First-principles data

When an O atom (neighbours Ga at 1.83 Å (which has 4 O), Ga at 1.92 Å (3 O), Ga at 1.92 Å (5 O); 3.17 Å from the defect) at an O vacancy (charge +1; the missing O was bonded to 2 Ga; nearest metals Ga at 1.9 Å, Ga at 2.9 Å, Ga at 3.1 Å, Ga at 3.4 Å and Ga at 3.5 Å) in a-Ga$_{2}$O$_{3}$ is calculated with HSE06 on r²SCAN geometries (remark: a learned potential made the glass; this form is never the stable one in HSE06), the net s spin on the atom (in its PAW sphere) is 0.009 electrons and the net p spin on the atom (in its PAW sphere) is 0.056 electrons.
We ran rev-vdW-DF2//r²SCAN+rVV10 on the reaction [C5H14NSi]* + TaCl5 → Cl* + [C5H14NSi]TaCl4* at a full inhibitor layer of (dimethylamino)trimethylsilane (bound by SiMe3(NMe2) → SiC5H14N* + ½ H2; 2.0 per nm²) on bare W(110) (1.48 nm² cell) (remark: not checked against measurements; other bonds change too) and found that its reaction energy (from the separated reactants to the adsorbed products) is -1.63 eV.